Relaxed structures from a DFT study of these cases:
- an N dangling bond (backed by two Si) with added H near the interface of Si3N4 on the polar faces of Al0.25Ga0.75N
- an N dangling bond (backed by two Si) near the interface of Si3N4 on the polar faces of Al0.25Ga0.75N

They can include metastable forms and reference structures, such as a clean host or a free molecule. Learned potentials proposed many of the starting structures, and made any amorphous part.

A periodic cell (Al20Ga55H20N146Si50, charge +1, net moment 2 μB), relaxed in r2SCAN:
291
Lattice="11.4786 0 0 -0.4415 11.4701 0 -0.3003 -0.2072 23.7841" pbc="T T T"
H 7.274 10.309 0.018
N 10.193 1.202 0.472
N 0.039 6.632 0.539
N 9.169 4.409 0.678
N 6.986 1.981 0.774
N 3.829 2.717 0.828
N 0.747 3.522 0.834
N 6.082 5.025 0.759
N 2.122 8.899 0.836
N 10.559 9.681 0.817
N 4.298 11.085 0.768
N 1.632 0.419 0.935
N 3.097 5.806 0.936
N 8.299 7.37 0.918
N 5.24 8.043 0.906
N 7.464 10.422 1.003
Ga 8.735 2.499 1.243
Ga 10.136 7.858 1.331
Al 9.246 10.967 1.311
Ga 6.534 0.279 1.421
Ga 3.353 0.896 1.437
Al 0.401 1.679 1.353
Ga 5.685 3.187 1.397
Ga 10.948 4.872 1.4
Ga 7.829 5.571 1.444
Al 4.758 6.27 1.447
Ga 1.79 7.05 1.373
Al 0.836 10.19 1.408
Ga 2.576 4.1 1.455
Ga 6.983 8.631 1.543
Ga 3.898 9.333 1.49
N 8.786 2.513 3.25
N 9.225 10.936 3.229
N 0.356 1.753 3.268
N 10.962 4.843 3.31
N 10.1 7.84 3.29
N 0.859 10.076 3.319
N 6.524 0.205 3.367
N 3.488 0.954 3.381
N 5.659 3.319 3.354
N 2.573 4.055 3.402
N 7.821 5.544 3.366
N 4.821 6.327 3.369
N 1.734 7.11 3.369
N 6.945 8.611 3.45
N 3.895 9.32 3.415
Ga 1.681 0.444 3.918
Ga 10.095 1.24 3.938
Ga 6.994 2.011 3.93
Ga 9.199 4.284 3.949
Al 3.039 5.827 3.924
Ga 10.545 9.648 3.925
Ga 3.9 2.752 3.986
Ga 0.802 3.516 3.964
Al 6.083 5.055 3.972
Ga -0.035 6.607 3.989
Ga 8.33 7.34 3.973
Al 5.213 8.076 4.011
Al 2.135 8.855 3.992
Ga 7.453 10.432 3.965
Ga 4.341 11.142 4.03
N 1.692 0.457 5.892
N 10.096 1.224 5.892
N 6.986 1.954 5.902
N 3.894 2.747 5.931
N 0.774 3.54 5.921
N 9.251 4.296 5.901
N 6.104 5.039 5.86
N 2.997 5.839 5.852
N -0.031 6.554 5.942
N 8.334 7.355 5.911
N 5.189 8.124 5.892
N 2.163 8.847 5.897
N 10.535 9.648 5.879
N 7.421 10.452 5.919
N 4.367 11.125 5.984
Al 6.546 0.209 6.527
Ga 8.761 2.495 6.509
Ga 5.668 3.255 6.532
Ga 2.568 4.047 6.522
Al 10.981 4.798 6.52
Ga 7.872 5.553 6.494
Ga 4.771 6.315 6.516
Al 1.72 7.091 6.491
Ga 10.112 7.869 6.526
Ga 6.975 8.639 6.498
Al 3.892 9.361 6.521
Ga 0.831 10.141 6.544
Ga 9.21 10.912 6.537
Ga 3.452 0.959 6.559
Ga 0.384 1.734 6.555
N 6.537 0.209 8.435
N 10.992 4.784 8.421
N 7.826 5.547 8.433
N 1.728 7.087 8.386
N 6.944 8.618 8.446
N 3.922 9.323 8.414
N 3.423 0.995 8.528
N 0.418 1.694 8.531
N 8.76 2.496 8.456
N 5.631 3.278 8.496
N 2.611 3.999 8.491
N 4.824 6.308 8.482
N 10.107 7.904 8.471
N 0.848 10.186 8.521
N 9.214 10.91 8.492
Ga 9.199 4.306 9.025
Al 6.107 5.027 9.047
Ga -0.04 6.597 9.023
Ga 8.315 7.354 9.008
Al 5.222 8.084 9.025
Ga 10.09 1.229 9.107
Ga 6.984 1.991 9.084
Al 3.899 2.748 9.098
Ga 0.839 3.509 9.129
Ga 3.02 5.805 9.092
Ga 2.153 8.851 9.108
Ga 7.43 10.4 9.074
Ga 4.31 11.127 9.059
Al 1.718 0.447 9.165
Ga 10.56 9.686 9.179
N 6.128 4.997 10.949
N 8.343 7.375 10.92
N 5.209 8.076 10.918
N 3.906 2.753 11.01
N 9.194 4.307 10.952
N -0.017 6.637 10.95
N 7.436 10.402 11.04
N 4.267 11.04 11.006
N 1.69 0.447 11.097
N 10.074 1.29 11.059
N 7.043 1.974 11.065
N 0.819 3.487 11.144
N 2.963 5.824 11.058
N 2.179 8.797 11.082
N 10.561 9.747 11.203
Ga 10.964 4.864 11.522
Ga 6.473 0.156 11.573
Al 8.791 2.573 11.577
Ga 5.678 3.223 11.611
Ga 7.865 5.617 11.576
Ga 4.785 6.266 11.554
Ga 10.097 7.896 11.594
Ga 6.984 8.59 11.555
Al 3.927 9.259 11.599
Ga 3.481 0.951 11.706
Al 0.355 1.697 11.657
Al 1.666 7.065 11.675
Ga 9.137 11.015 11.742
Ga 2.607 4.034 11.766
Ga 0.94 10.11 11.857
H 0.253 1.503 13.247
H 3.727 1.117 13.289
N 6.12 0.001 13.412
N 8.947 2.942 13.388
N 6.972 8.282 13.447
N 10.779 5.208 13.452
N 8.061 5.771 13.497
N 4.987 6.106 13.465
N 9.986 7.822 13.492
N 1.397 7.138 13.556
N 4.052 8.691 13.556
N 2.978 4.218 13.699
N 9.042 -0.01 13.801
N 5.585 3.135 13.755
N 1.559 9.829 13.82
H -0.034 4.539 13.864
Si 9.137 4.567 13.933
H 4.259 9.627 13.945
H 6.563 3.39 13.951
Si 8.39 7.417 14.003
Si 5.483 7.623 14.043
Si -0.224 6.846 14.115
Si 4.588 4.651 14.233
H 0.432 2.665 14.293
Si 2.379 8.343 14.319
Si 5.663 1.339 14.424
H 9.343 10.967 14.351
Si 6.981 11.165 14.476
Si 8.857 1.712 14.559
N 0.526 3.404 15.005
N 7.282 1.372 15.146
Si 0.881 10.591 15.12
Si 2.117 3.949 15.15
N 1.541 0.807 15.41
N 9.18 4.329 15.605
N 10.667 10.669 15.555
N 4.684 0.487 15.745
N 8.463 7.861 15.712
N 10.095 1.844 15.778
N 3.292 2.772 15.769
N 5.688 7.652 15.755
N 6.593 10.173 15.785
N -0.391 6.805 15.869
Si 10.59 3.472 16.036
N 4.704 4.828 15.961
N 2.809 8.044 16.009
Si 3.072 1.136 16.087
Si -0.107 0.82 16.164
H 9.021 5.129 16.203
N 1.935 5.285 16.255
Si 7.036 8.585 16.298
Si 4.373 7.944 16.745
N 1.279 10.007 16.74
Si 9.801 7.601 16.753
Si 5.29 10.868 16.777
H 6.413 2.085 16.923
Si 4.533 3.369 16.889
Si 0.475 5.775 17.016
Si 3.43 5.428 17.061
Si -0.353 10.216 17.178
N 4.243 9.597 17.368
N 11.068 4.221 17.47
Si 2.509 9.174 17.456
N 5.677 2.36 17.583
H 6.811 6.053 17.687
N 2.698 1.334 17.773
N 10.297 8.932 17.799
N -0.116 0.345 17.881
N 9.397 6.447 17.945
N 6.861 0.131 18.026
N 4.06 6.721 17.954
N 7.08 8.773 18.009
N 3.465 4.036 18.064
N 0.597 6.76 18.449
H 8.738 2.144 18.522
Si 7.925 6 18.648
Si 7.376 10.365 18.736
Si 2.644 2.752 18.804
Si 10.052 3.896 18.912
Si 5.924 1.271 19.018
N 9.643 2.215 18.979
N 8.348 4.433 19.19
Si 10.559 6.525 19.236
N 2.108 8.855 19.183
Si 10.365 0.697 19.288
N 8.979 10.685 19.354
Si 10.104 9.305 19.503
Si 6.502 8.132 19.578
Si 4.273 6.289 19.682
N 4.979 -0.058 19.797
N 1.282 3.033 19.814
Si 1.6 7.279 19.801
N 3.815 2.293 19.935
N 10.922 4.986 19.933
N 5.419 4.904 20.002
N 2.561 5.869 20.126
N 7.493 6.864 20.103
N 4.892 7.932 20.128
N 6.398 2.482 20.221
N 9.891 7.782 20.179
N 6.641 9.763 20.172
N 2.135 0.334 20.339
Si 7.109 4.053 20.296
N -0.029 9.896 20.447
Si 1.711 10.08 20.413
Si 1.114 4.668 20.474
Si 3.765 0.733 20.64
Si 4.891 3.371 20.596
Si 4.78 9.741 20.659
Si 1.118 1.594 20.906
N 10.982 0.938 21.001
H -0.389 10.706 20.97
Si 8.688 7.378 21.331
N 0.701 7.374 21.415
H 0.163 8.241 21.378
N 3.132 9.902 21.511
Si 7.256 10.104 21.776
N 8.36 0.292 22.013
N 7.341 4.326 22.031
N 4.493 3.649 22.247
N 0.77 4.834 22.183
N 9.541 6.033 22.216
N 8.197 8.754 22.177
N 4.068 0.954 22.313
N 5.523 10.158 22.256
H 7.559 0.832 22.365
Si 9.799 1.261 22.383
N 1.664 2.304 22.382
N 10.103 3.041 22.374
H 5.458 6.139 22.382
Si -0.167 6.248 22.508
Si 8.952 4.408 22.691
Si 5.754 4.751 22.793
Si 4.044 10.84 22.807
Si 3.415 2.418 22.895
Si 0.363 3.353 22.897
H 1.895 8.67 23.598
H 10.206 9.451 23.577
H 7.94 7.32 23.692
H 4.971 7.892 23.669

A periodic cell (Al20Ga55H20N146Si50, charge +1), relaxed in HSE06:
291
Lattice="11.4786 0 0 -0.4415 11.4701 0 -0.3003 -0.2072 23.7841" pbc="T T T"
H 7.316 10.29 0.015
N 10.201 1.213 0.46
N 0.039 6.646 0.543
N 9.177 4.421 0.677
N 4.3 11.094 0.745
N 6.992 1.988 0.789
N 3.833 2.723 0.817
N 0.755 3.53 0.828
N 6.084 5.031 0.756
N 2.123 8.908 0.844
N 10.563 9.688 0.829
N 1.636 0.423 0.947
N 8.304 7.378 0.924
N 5.244 8.05 0.914
N 3.099 5.813 0.959
N 7.472 10.424 1.002
Ga 8.743 2.506 1.238
Ga 10.137 7.867 1.342
Al 9.253 10.977 1.316
Ga 6.54 0.28 1.409
Ga 3.36 0.903 1.431
Al 0.406 1.686 1.351
Ga 5.688 3.196 1.394
Ga 10.955 4.879 1.397
Ga 7.829 5.578 1.442
Ga 1.791 7.059 1.381
Al 0.839 10.197 1.422
Ga 2.581 4.102 1.457
Al 4.761 6.275 1.454
Ga 6.987 8.636 1.549
Ga 3.901 9.343 1.485
N 8.792 2.516 3.248
N 9.227 10.939 3.234
N 0.358 1.758 3.269
N 10.965 4.846 3.309
N 10.102 7.841 3.299
N 0.862 10.078 3.33
N 6.526 0.205 3.361
N 3.494 0.957 3.377
N 5.661 3.321 3.353
N 2.576 4.053 3.403
N 7.824 5.546 3.366
N 4.826 6.328 3.375
N 1.734 7.113 3.375
N 3.898 9.325 3.413
N 6.948 8.613 3.455
Ga 1.687 0.448 3.914
Ga 10.099 1.243 3.938
Ga 6.997 2.011 3.922
Ga 9.202 4.286 3.948
Al 3.041 5.827 3.921
Ga 10.547 9.648 3.93
Ga 3.903 2.754 3.988
Ga 0.804 3.52 3.964
Al 6.087 5.054 3.975
Ga -0.033 6.607 3.995
Ga 8.329 7.34 3.979
Al 5.213 8.078 4.013
Al 2.14 8.854 3.997
Ga 7.452 10.435 3.966
Ga 4.345 11.144 4.03
N 1.695 0.455 5.892
N 10.098 1.222 5.893
N 6.986 1.951 5.9
N 3.894 2.743 5.933
N 0.776 3.536 5.922
N 9.252 4.293 5.901
N 6.105 5.034 5.864
N 2.998 5.833 5.852
N -0.031 6.55 5.947
N 8.334 7.351 5.916
N 5.19 8.119 5.895
N 2.164 8.843 5.902
N 10.536 9.644 5.883
N 7.421 10.448 5.92
N 4.367 11.122 5.985
Al 6.547 0.205 6.527
Ga 8.761 2.491 6.507
Ga 5.667 3.25 6.533
Ga 2.569 4.043 6.524
Al 10.983 4.792 6.523
Ga 7.872 5.549 6.495
Ga 4.77 6.31 6.517
Al 1.723 7.082 6.493
Ga 10.113 7.864 6.529
Ga 6.974 8.635 6.499
Al 3.895 9.356 6.521
Ga 0.833 10.139 6.543
Ga 9.21 10.91 6.536
Ga 3.452 0.957 6.563
Ga 0.385 1.73 6.555
N 6.536 0.201 8.437
N 10.991 4.774 8.424
N 7.825 5.538 8.435
N 1.73 7.072 8.39
N 6.943 8.609 8.448
N 3.923 9.313 8.415
N 3.423 0.987 8.533
N 0.417 1.688 8.533
N 8.757 2.489 8.453
N 5.628 3.269 8.5
N 2.61 3.99 8.492
N 4.819 6.296 8.485
N 10.106 7.894 8.474
N 0.848 10.177 8.523
N 9.211 10.901 8.491
Ga 9.197 4.296 9.025
Al 6.106 5.019 9.05
Ga -0.04 6.586 9.024
Ga 8.313 7.344 9.009
Al 5.221 8.07 9.025
Ga 10.087 1.222 9.101
Ga 6.982 1.983 9.082
Al 3.894 2.742 9.107
Ga 0.842 3.501 9.133
Ga 3.018 5.788 9.106
Ga 2.154 8.838 9.1
Ga 7.428 10.39 9.072
Ga 4.309 11.117 9.058
Al 1.716 0.44 9.167
Ga 10.559 9.677 9.175
N 8.342 7.362 10.921
N 5.208 8.054 10.919
N 10.065 1.278 11.048
N 3.9 2.743 11.024
N 9.193 4.296 10.953
N 6.127 4.983 10.953
N -0.021 6.621 10.953
N 7.433 10.386 11.04
N 4.264 11.022 11.007
N 1.686 0.437 11.105
N 7.038 1.96 11.062
N 0.818 3.48 11.143
N 2.958 5.793 11.078
N 2.177 8.775 11.072
N 10.557 9.734 11.198
Ga 10.961 4.849 11.527
Ga 6.471 0.141 11.569
Al 0.344 1.695 11.65
Al 8.786 2.563 11.573
Ga 5.676 3.21 11.605
Ga 7.865 5.605 11.578
Ga 4.778 6.244 11.561
Ga 10.095 7.882 11.593
Ga 6.981 8.573 11.555
Al 3.923 9.236 11.59
Ga 3.481 0.937 11.704
Al 1.664 7.044 11.677
Ga 9.136 11.006 11.73
Ga 2.595 4.008 11.822
Ga 0.938 10.089 11.835
H 0.196 1.55 13.232
H 3.754 1.108 13.3
N 6.125 -0.002 13.409
N 8.932 2.935 13.384
N 6.967 8.251 13.445
N 10.779 5.188 13.462
N 8.066 5.758 13.499
N 4.968 6.064 13.476
N 9.988 7.803 13.49
N 1.397 7.106 13.56
N 4.052 8.654 13.55
N 9.043 -0.011 13.8
N 5.575 3.111 13.767
N 2.962 4.092 13.78
N 1.565 9.785 13.789
H -0.037 4.527 13.881
Si 9.136 4.553 13.935
H 4.265 9.585 13.937
H 6.543 3.38 13.977
Si 8.393 7.4 14.003
Si 5.482 7.583 14.037
Si -0.225 6.829 14.116
Si 4.548 4.606 14.233
H 0.422 2.695 14.32
Si 2.381 8.317 14.306
Si 5.673 1.339 14.41
H 9.341 10.97 14.35
Si 6.984 11.167 14.472
Si 8.859 1.708 14.556
N 7.281 1.365 15.144
N 0.507 3.404 15.059
Si 0.888 10.588 15.054
N 1.551 0.805 15.22
Si 2.091 3.943 15.227
N 10.7 10.671 15.537
N 9.16 4.317 15.61
N 4.686 0.505 15.739
N 5.692 7.649 15.748
N 8.471 7.867 15.709
N 10.098 1.839 15.768
N 6.598 10.177 15.78
N -0.389 6.809 15.87
Si 3.037 1.017 16.013
N 4.658 4.771 15.954
N 2.806 8.066 16.01
Si -0.062 0.844 16.108
Si 10.565 3.472 16.065
N 3.113 2.736 16.177
H 8.992 5.122 16.196
N 1.928 5.292 16.308
Si 7.04 8.587 16.287
Si 4.385 7.977 16.735
N 1.363 10.145 16.726
Si 9.816 7.624 16.751
Si 5.317 10.886 16.779
H 6.424 2.104 16.914
Si 4.555 3.407 17
Si 0.456 5.789 17.037
Si 3.441 5.473 17.064
Si -0.304 10.261 17.163
N 4.257 9.622 17.346
N 2.541 1.934 17.375
Si 2.526 9.202 17.434
N 11.04 4.256 17.483
N 5.704 2.364 17.593
H 6.821 6.082 17.7
N -0.096 0.38 17.836
N 10.364 8.957 17.779
N 4.084 6.768 17.942
N 6.87 0.148 18.018
N 9.406 6.486 17.956
N 7.09 8.791 17.999
N 3.566 4.184 18.178
N 0.599 6.783 18.459
H 8.734 2.185 18.557
Si 7.938 6.032 18.66
Si 7.393 10.385 18.719
Si 2.671 2.891 18.809
Si 10.055 3.934 18.928
Si 5.931 1.295 19.021
N 9.661 2.249 18.965
Si 10.39 0.73 19.248
N 8.357 4.467 19.207
N 2.109 8.89 19.152
Si 10.564 6.563 19.251
N 9.003 10.715 19.315
Si 10.127 9.341 19.476
Si 6.511 8.16 19.571
Si 4.283 6.308 19.67
N 4.992 -0.041 19.776
N 1.319 3.111 19.835
Si 1.603 7.319 19.796
N 3.852 2.301 19.873
N 10.927 5.026 19.949
N 5.446 4.935 20.038
N 2.57 5.928 20.141
N 7.502 6.896 20.108
N 4.901 7.964 20.112
N 2.148 0.39 20.236
N 6.413 2.51 20.223
N 9.891 7.832 20.176
N 6.659 9.79 20.157
Si 7.112 4.091 20.309
N -0.011 9.937 20.421
Si 1.721 10.129 20.368
Si 1.123 4.73 20.491
Si 3.773 0.755 20.608
Si 4.902 3.384 20.588
Si 4.788 9.773 20.634
Si 1.139 1.641 20.873
H -0.372 10.745 20.943
N 11.006 0.975 20.971
Si 8.69 7.417 21.331
N 0.689 7.401 21.404
H 0.145 8.262 21.36
N 3.132 9.953 21.47
Si 7.26 10.131 21.764
N 8.379 0.312 21.997
N 7.349 4.347 22.041
N 4.492 3.66 22.236
N 0.775 4.864 22.197
N 9.542 6.065 22.217
N 8.19 8.781 22.182
N 5.523 10.188 22.228
H 7.577 0.868 22.311
N 4.057 0.974 22.286
Si 9.818 1.282 22.368
N 1.668 2.319 22.372
N 10.113 3.061 22.372
H 5.451 6.155 22.392
Si -0.172 6.272 22.51
Si 8.959 4.431 22.694
Si 5.753 4.765 22.785
Si 4.044 10.865 22.781
Si 3.415 2.433 22.884
Si 0.37 3.37 22.891
H 1.883 8.684 23.608
H 10.214 9.462 23.591
H 7.95 7.328 23.699
H 4.977 7.886 23.679

A periodic cell (Al20Ga55H20N146Si50, charge -1), relaxed in HSE06:
291
Lattice="11.4786 0 0 -0.4415 11.4701 0 -0.3003 -0.2072 23.7841" pbc="T T T"
H 7.288 10.327 0.021
N 10.198 1.206 0.477
N 0.04 6.635 0.53
N 9.175 4.413 0.677
N 6.994 1.985 0.81
N 3.832 2.719 0.828
N 0.751 3.529 0.834
N 6.093 5.033 0.766
N 2.124 8.904 0.844
N 10.563 9.686 0.826
N 4.307 11.076 0.772
N 8.306 7.377 0.918
N 5.245 8.045 0.915
N 1.637 0.42 0.969
N 3.101 5.811 0.972
N 7.471 10.425 1.008
Ga 8.749 2.501 1.236
Ga 10.142 7.86 1.325
Al 9.252 10.977 1.314
Ga 6.535 0.277 1.418
Ga 3.368 0.898 1.425
Al 0.405 1.686 1.35
Ga 5.685 3.197 1.388
Ga 2.579 4.095 1.449
Ga 10.953 4.878 1.387
Ga 7.836 5.577 1.438
Ga 1.785 7.055 1.367
Al 0.839 10.193 1.421
Al 4.767 6.271 1.451
Ga 6.989 8.636 1.54
Ga 3.901 9.334 1.492
N 9.228 10.941 3.235
N 0.357 1.762 3.271
N 8.793 2.52 3.252
N 10.964 4.851 3.304
N 10.102 7.845 3.29
N 0.861 10.077 3.33
N 6.527 0.207 3.37
N 3.496 0.958 3.379
N 5.661 3.326 3.353
N 2.575 4.057 3.401
N 7.827 5.551 3.364
N 4.829 6.333 3.374
N 1.732 7.117 3.369
N 6.949 8.617 3.45
N 3.897 9.323 3.42
Ga 1.688 0.451 3.907
Ga 10.098 1.246 3.938
Ga 6.998 2.017 3.92
Ga 9.204 4.29 3.947
Al 3.042 5.832 3.911
Ga 10.546 9.65 3.928
Ga 3.904 2.758 3.983
Ga 0.803 3.526 3.96
Al 6.09 5.058 3.971
Ga -0.034 6.611 3.989
Ga 8.331 7.345 3.974
Al 5.217 8.082 4.012
Al 2.139 8.856 3.995
Ga 7.454 10.438 3.966
Ga 4.345 11.147 4.032
N 2.999 5.845 5.842
N 1.694 0.463 5.885
N 10.097 1.229 5.891
N 6.988 1.96 5.896
N 3.895 2.753 5.926
N 0.774 3.547 5.916
N 9.252 4.303 5.898
N 6.108 5.045 5.856
N -0.032 6.561 5.939
N 8.335 7.363 5.912
N 5.193 8.131 5.891
N 2.165 8.854 5.896
N 10.535 9.653 5.88
N 7.423 10.457 5.919
N 4.369 11.131 5.983
Al 6.548 0.215 6.53
Ga 8.761 2.5 6.51
Ga 5.669 3.26 6.53
Ga 2.57 4.054 6.518
Al 10.983 4.804 6.521
Ga 7.873 5.56 6.496
Ga 4.774 6.321 6.513
Al 1.723 7.095 6.488
Ga 10.113 7.876 6.533
Ga 6.976 8.647 6.505
Al 3.895 9.366 6.522
Ga 0.831 10.149 6.545
Ga 9.211 10.918 6.543
Ga 3.453 0.966 6.56
Ga 0.385 1.74 6.553
N 6.538 0.217 8.433
N 10.991 4.792 8.415
N 7.826 5.554 8.431
N 1.726 7.096 8.377
N 6.945 8.628 8.448
N 3.923 9.329 8.411
N 3.423 1.001 8.52
N 0.416 1.702 8.521
N 8.757 2.503 8.45
N 5.631 3.285 8.486
N 2.611 4.009 8.478
N 4.827 6.316 8.471
N 10.105 7.912 8.473
N 0.845 10.19 8.515
N 9.211 10.915 8.493
Ga 9.199 4.311 9.029
Ga -0.038 6.604 9.026
Ga 8.313 7.36 9.018
Al 5.222 8.089 9.031
Ga 10.087 1.236 9.109
Ga 6.98 2.001 9.094
Al 3.898 2.759 9.103
Ga 0.844 3.516 9.13
Al 6.105 5.033 9.054
Ga 3.022 5.816 9.092
Ga 2.154 8.858 9.111
Ga 7.426 10.41 9.091
Ga 4.311 11.134 9.066
Al 1.716 0.453 9.163
Ga 10.559 9.695 9.196
N 9.195 4.314 10.949
N 6.125 4.999 10.945
N -0.019 6.642 10.947
N 8.34 7.381 10.923
N 5.209 8.082 10.916
N 10.066 1.295 11.049
N 3.902 2.765 10.998
N 2.963 5.844 11.035
N 4.266 11.046 11.002
N 1.682 0.449 11.077
N 7.038 1.983 11.059
N 0.819 3.497 11.122
N 2.177 8.808 11.073
N 7.429 10.411 11.051
N 10.555 9.755 11.21
Ga 10.969 4.865 11.53
Ga 6.464 0.171 11.602
Al 0.353 1.706 11.643
Al 8.786 2.58 11.579
Ga 5.665 3.226 11.642
Ga 7.859 5.618 11.584
Ga 4.78 6.268 11.571
Ga 10.096 7.9 11.607
Ga 6.979 8.594 11.569
Al 3.925 9.264 11.606
Ga 3.468 0.964 11.707
Al 1.667 7.075 11.68
Ga 2.605 4.058 11.787
Ga 9.128 11.029 11.771
Ga 0.943 10.119 11.877
H 0.242 1.497 13.218
H 3.662 1.104 13.279
N 6.102 0.038 13.431
N 8.95 2.946 13.38
N 10.798 5.202 13.451
N 8.077 5.764 13.494
N 5.009 6.096 13.465
N 1.381 7.169 13.545
N 9.98 7.811 13.496
N 6.97 8.267 13.45
N 4.051 8.691 13.55
N 5.572 3.135 13.729
N 2.945 4.295 13.651
N 9.028 0.005 13.806
N 1.563 9.845 13.807
H 6.541 3.392 13.945
H -0.017 4.536 13.882
Si 9.156 4.565 13.93
H 4.26 9.62 13.947
Si 8.386 7.406 14.011
Si 5.478 7.61 14.049
Si -0.221 6.843 14.118
Si 4.545 4.641 14.234
H 0.456 2.644 14.316
Si 2.372 8.36 14.319
H 9.329 10.991 14.37
Si 5.613 1.356 14.485
Si 6.961 11.204 14.495
Si 8.855 1.73 14.572
N 0.555 3.402 14.998
Si 2.182 3.897 15.123
Si 0.887 10.617 15.111
N 7.278 1.397 15.155
N 1.526 0.81 15.404
N 10.657 10.666 15.521
N 9.208 4.319 15.594
N 3.371 2.727 15.662
N 8.453 7.849 15.715
N 4.674 0.481 15.769
N 10.113 1.846 15.765
N 5.679 7.662 15.756
N 6.592 10.186 15.79
N -0.395 6.787 15.866
Si 10.625 3.464 16.024
N 4.693 4.812 15.96
N 2.806 8.062 15.998
Si -0.084 0.815 16.154
Si 3.01 1.188 16.235
H 9.039 5.104 16.206
N 1.947 5.258 16.247
Si 7.026 8.595 16.293
Si 4.358 7.937 16.748
N 1.243 9.973 16.716
Si 9.797 7.581 16.75
Si 5.263 10.882 16.775
H 6.44 2.103 16.948
Si 4.482 3.303 16.866
Si 0.495 5.752 17.003
Si 3.439 5.378 17.067
Si -0.385 10.201 17.141
Si 2.5 9.195 17.445
N 4.237 9.587 17.376
N 11.065 4.22 17.467
N 5.702 2.382 17.596
H 6.805 6.051 17.704
N 2.718 1.295 17.841
N 10.276 8.917 17.785
N -0.178 0.306 17.855
N 9.395 6.429 17.943
N 4.047 6.706 17.946
N 6.838 0.123 18.038
N 7.075 8.772 18.008
N 3.471 4.008 18.08
N 0.599 6.753 18.436
H 8.734 2.149 18.551
Si 7.927 5.993 18.655
Si 7.362 10.365 18.735
Si 2.666 2.647 18.758
Si 10.067 3.89 18.908
Si 5.893 1.284 19.008
N 9.648 2.213 18.986
N 8.354 4.433 19.208
Si 10.567 6.515 19.223
N 2.107 8.855 19.181
Si 10.365 0.683 19.271
N 8.967 10.673 19.367
Si 10.103 9.301 19.484
Si 6.493 8.127 19.567
Si 4.264 6.281 19.662
N 4.984 -0.056 19.834
N 1.285 3.019 19.815
Si 1.602 7.274 19.78
N 10.933 4.984 19.932
N 3.775 2.321 20.032
N 5.42 4.917 20.038
N 2.558 5.87 20.127
N 7.494 6.866 20.103
N 4.889 7.927 20.118
N 6.382 2.491 20.232
N 9.894 7.775 20.167
N 6.635 9.753 20.173
Si 7.094 4.056 20.293
N 2.133 0.31 20.432
N -0.032 9.888 20.434
Si 1.716 10.075 20.42
Si 1.133 4.644 20.451
Si 4.879 3.38 20.615
Si 3.762 0.747 20.653
Si 4.779 9.745 20.654
Si 1.128 1.605 20.898
H -0.386 10.703 20.948
N 10.983 0.936 21.003
Si 8.69 7.378 21.315
H 0.151 8.233 21.349
N 0.693 7.371 21.399
N 3.146 9.872 21.526
Si 7.261 10.089 21.767
N 8.373 0.274 22.027
N 7.347 4.326 22.036
N 0.773 4.832 22.174
N 9.543 6.032 22.213
N 8.2 8.741 22.182
H 7.566 0.825 22.334
N 4.077 0.941 22.342
N 4.512 3.654 22.281
N 5.536 10.143 22.265
Si 9.814 1.256 22.363
N 1.664 2.303 22.399
N 10.105 3.037 22.386
H 5.473 6.15 22.403
Si -0.167 6.24 22.477
Si 8.957 4.408 22.683
Si 5.765 4.755 22.789
Si 4.051 10.827 22.797
Si 3.421 2.414 22.883
Si 0.37 3.354 22.889
H 1.894 8.689 23.607
H 10.215 9.462 23.588
H 7.954 7.337 23.692
H 4.974 7.894 23.679
